- rock-salt ThSe(100) deposited on wurtzite-derived Mg₂PN₃(100): r2SCAN+rVV10 with HSE06 band edges (remark: this method failed a lab check: a barrier's change between two metals on one substrate) n-type barrier height 2.32 eV, p-type barrier height 2.83 eV
- CdSe(000-1) contacted by Zr₃In: r2SCAN with HSE06 band edges (remark: this method failed its lab check) n-type barrier height 0.20 eV, p-type barrier height 1.21 eV
- Si(001) contacted by C₄₉-TiSi₂, with interfacial Au: r2SCAN with HSE06 band edges (remark: this method failed its lab check) n-type barrier height 0.84 eV, p-type barrier height 0.28 eV
- Er5Ga3 on 6H-SiC(000-1): r2SCAN with HSE06 band edges (remark: this method failed its lab check; 4f levels left out) n-type barrier height 1.54 eV, p-type barrier height 1.37 eV
- Si(001) contacted by Mo₃Si, with interfacial B: r2SCAN with HSE06 band edges (remark: this method failed its lab check) n-type barrier height 0.53 eV, p-type barrier height 0.59 eV
- a-Sc₀.₈Ba₀.₂O₁.₄ gate dielectric on InSb: r2SCAN with hybrid band edges (remark: a learned potential made the glass; this method failed its lab check) CBO (Sc₀.₈Ba₀.₂O₁.₄ relative to InSb) 3.258 eV, VBO (hole barrier) 2.333 eV
- a-Ti₀.₆Ca₀.₄O₁.₆ gate dielectric on MoS₂ monolayer: r2SCAN with hybrid band edges (remark: a learned potential made the glass; this method failed its lab check) CBO (Ti₀.₆Ca₀.₄O₁.₆ relative to MoS₂) 2.148 eV, VBO (hole barrier) 1.252 eV
- GaN(10-10) contacted by ScSi: r2SCAN with HSE06 band edges (remark: this method failed its lab check) n-type barrier height 1.00 eV, p-type barrier height 2.15 eV
- cubic AcH₂(111) deposited on orthorhombic K₂S₃(110): r2SCAN+rVV10 with HSE06 band edges (remark: this method failed a lab check: a barrier's change between two metals on one substrate) n-type barrier height 0.55 eV, p-type barrier height 1.82 eV
- B2 ErMg(100) deposited on monoclinic La₂Si₂O₇(011): r2SCAN+rVV10 with HSE06 band edges (remark: this method failed a lab check: a barrier's change between two metals on one substrate; 4f levels left out) n-type barrier height 1.68 eV, p-type barrier height 5.27 eV
- Ir(111) on Si3N4(10−10) (β-silicon nitride structure): r2SCAN+rVV10 with HSE06 band edges n-type barrier height 3.83 eV
- Ta(110) in contact with ZnGa₂O₄(001): r2SCAN+rVV10 with HSE06 band edges n-type barrier height 0.59 eV
- Si(111) contacted by PtSi, with interfacial Ag: r2SCAN with HSE06 band edges (remark: this method failed its lab check) n-type barrier height 0.69 eV, p-type barrier height 0.42 eV
- CdSe(000-1) contacted by Sc₃Si₅: r2SCAN with HSE06 band edges (remark: this method failed a lab check: a barrier's change between two contacts on one III–V crystal; this method failed a lab check: a barrier's change between two nitrides or other such compounds on Si or Ge) n-type barrier height -0.35 eV, p-type barrier height 1.77 eV
- Nb on c-BN(001): r2SCAN with HSE06 band edges (remark: this method failed its lab check) n-type barrier height 2.90 eV, p-type barrier height 2.88 eV
- Si(110) contacted by Mg: r2SCAN with HSE06 band edges n-type barrier height 0.48 eV, p-type barrier height 0.64 eV; vs lab value: Mg on Si: Schottky barrier for electrons = 0.4 eV (300 K), Schottky barrier for holes = 0.56 eV (single crystal, (111) face, p-type, C-V)